gaseous Mo(OH)4 (name: tetrahydroxomolybdenum) was studied in ωB97X-D3(BJ), where its Mo partial atomic charge (Hirshfeld) equals 0.87 e, its minimum Hirshfeld charge of any OH ligand equals -0.25 e, its maximum Hirshfeld charge among the hydroxo ligands equals -0.20 e, its spin population (Hirshfeld) of the molybdenum atom equals 1.65, its lowest net Hirshfeld spin on a coordinated OH group equals 0.07 and its maximum Hirshfeld spin population on a single hydroxo ligand equals 0.15. gaseous MoH2Cl⁻ (quintet, anion of: chlorodihydridomolybdenum) was studied in ωB97X-D3(BJ), where its Mo partial atomic charge (Hirshfeld) equals -0.01 e, its partial charge per H atom (Hirshfeld) equals -0.25 e, its Cl partial atomic charge (Hirshfeld) equals -0.49 e, its spin population (Hirshfeld) of the molybdenum atom equals 3.80, its spin population (Hirshfeld) of each hydrogen atom equals 0.04 and its spin population (Hirshfeld) of the chlorine atom equals 0.11.